Calculated properties

| formula | space group | case | experiment | functional | remark | result |
|---|---|---|---|---|---|---|
| Si2(CN2)N2 | Aea2 | - | - | DFT (r2SCAN) | - | mass per unit volume 2.23 g/cm3; formation energy with respect to competing phases 85 meV per atom; cohesive energy per atom 5.93 eV atom⁻¹ |
| Y2AlO4I | Pbcm | - | - | r2SCAN+rVV10 | - | atomic volume 14.8 Å^3/atom |
| SrC2 | Pa-3 | - | SrC2 (I4/mmm): density = 3.19 g/cm³ (pycnometry) | DFT (r2SCAN) | - | mass per unit volume 3.16 g/cm3; cohesive energy per atom 5.78 eV atom⁻¹ |
| Sc2Zr2Tl2C3 | P-3m1 | (0001) surface | - | DFT (r2SCAN) | on the Sc side of (0001), next to Sc | r2SCAN saddle-point energy for H2 dissociation -0.07 eV; r2SCAN dissociative adsorption energy of H2 (adjacent fragments) -2.57 eV |
| CrMoO4 | I41md | - | - | r2SCAN+U | - | mass per unit volume 5.53 g/cm3 |
| ZrPt2Sn3(001) slab | P-4m2 | - | - | RPBE | - | hydrogen adsorption energy calculated with the RPBE functional 0.13 eV |
| YPtSn | F-43m | - | - | DFT-PBEsol | - | atomic volume 23.6 Å^3/atom |
| Co5Pt4Ga3 | C2/m | - | - | DFT (r2SCAN) | - | incompressibility 201 GPa |
| Ag2MgSiS4 | I-42m | - | - | DFT (r2SCAN) | - | net magnetization 0.00 Bohr magnetons per atom |
| Tl2CuVSe4(001) slab | Fddd | - | - | r2SCAN+rVV10 | - | surface energy per unit area 0.23 J m⁻² |
| NaLi2In3Rh4F24 | R-3 | - | - | hybrid DFT (HSE06) | - | computed smallest direct band-gap energy Eg,dir 3.54 eV |
| Sr11Ta3O18 | C2/c | - | - | r2SCANh | - | mass per unit volume 6.04 g/cm3; formation energy with respect to competing phases 38 meV per atom |